{"formula": "tetragonal HfCo2Si2", "sg": "#139", "case": "at 8 GPa", "xc": "PET-MAD-S 1.6 (machine-learned potential)", "mean atomic volume [A^3/atom]": 12.6}
{"formula": "BiSbSe3", "case": "two-dimensional structure", "xc": "DFT-PBE", "electron affinity [eV]": 5.08}
{"formula": "Na2BaNI", "sg": "P4/mmm", "xc": "PET-OMat-S (machine-learned potential)", "lowest q = 0 optical phonon frequency ν_opt (minus sign if imaginary) [1/cm]": 47.27}
{"formula": "InAu2Sb3", "sg": "P3m1", "xc": "DFT-r2SCAN", "mean atomic volume [A^3/atom]": 29.9}
{"formula": "trigonal Sc2CS", "sg": "#156", "case": "-1.5% biaxial strain in the (0001) plane", "xc": "DFT-PBE", "strain energy per atom [meV per atom]": 3.191, "average in-plane normal stress (+ tensile, − compressive) [GPa]": -1.622}
{"formula": "monoclinic AlAuFe3B7", "sg": "#6", "xc": "PET-OMat-S (machine-learned potential)", "lowest q = 0 optical phonon frequency ν_opt (minus sign if imaginary) [1/cm]": 49.19}
{"formula": "CoNiGeSi", "sg": "P21", "xc": "PET-OMat-S (machine-learned potential)", "polycrystalline shear modulus in the Voigt-Reuss-Hill approximation [GPa]": 65.13, "modulus of elasticity (Hill average) [GPa]": 173.2}
{"formula": "cubic ScLiAg2F6", "sg": "#225", "case": "at 6 GPa", "xc": "MACE-MPA-0 (machine-learned potential)", "mean atomic volume [A^3/atom]": 12.1}
{"formula": "orthorhombic PdGe2", "sg": "#64", "xc": "DFT (LDA)", "remark": "doubtful: it includes the strain energy of another functional's geometry", "formation energy from the elements [eV/atom]": -0.28}
{"formula": "rock-salt BaO", "experimental value": "shear modulus = 36 GPa (cubic, single crystal, 298 K, Hill average from single-crystal moduli), C11 = 121 GPa (rocksalt), C12 = 48.1 GPa (single crystal, 293 K, ultrasonic), C44 = 34 GPa (NaCl structure)", "xc": "PET-OMAD-S (machine-learned potential)", "polycrystalline shear modulus in the Voigt-Reuss-Hill approximation [GPa]": 38.11, "modulus of elasticity (Hill average) [GPa]": 97.32, "elastic stiffness constant C11 [GPa]": 132.6, "elastic stiffness constant C12 [GPa]": 42.67, "elastic stiffness constant C44 [GPa]": 34.13}
{"formula": "rhombohedral AlFeBi2O6", "sg": "#148", "case": "+1% biaxial strain in the (0001) plane", "xc": "SevenNet-l3i5 (machine-learned potential)", "strain energy per atom [meV per atom]": 2.028, "average in-plane normal stress (+ tensile, − compressive) [GPa]": 2.716}
{"formula": "orthorhombic Cs2S3", "sg": "#36", "xc": "HSEsol", "calculated band gap [eV]": 2.40}
{"formula": "orthorhombic LiNa3BrCl3", "sg": "#44", "xc": "SevenNet-l3i5+D3(BJ) (machine-learned potential)", "frequency of the highest optical mode at Γ in the computed cell [1/cm]": 381.4, "energy per atom referenced to the R3m atomic arrangement [meV per atom]": 1.502}
{"formula": "trigonal ZnMg2O3", "sg": "#164", "case": "-1.6% uniaxial strain along [0001]", "xc": "DFT-r2SCAN", "directionally averaged hole effective mass (harmonic mean) [m_0]": 1.121, "strain energy per atom [meV per atom]": 2.425, "stress along the uniaxial loading direction (positive for tension) [GPa]": -5.088}
{"formula": "WRuN2", "sg": "P3m1", "case": "at 10 GPa", "xc": "DFT-r2SCAN", "lattice constant a [angstrom]": 2.856, "c [angstrom]": 11.26, "mass density [g/cc]": 13.07, "average nearest-neighbor distance [angstrom]": 2.065, "average nearest-neighbor distance at the 6-coordinate W site [angstrom]": 2.129}
{"formula": "orthorhombic C3Si5", "sg": "#38", "xc": "PET-OMAD-S (machine-learned potential)", "remark": "without LO-TO splitting", "highest optical phonon frequency at Γ [1/cm]": 829}